Computed values

## AgCu5O2 in Cm
vdW-DF-cx results
remark: doubtful: it includes the strain energy of another functional's geometry
ΔH_mix relative to Ag3O (P-31m) and Cu3O (P-31m): 35.56 meV atom⁻¹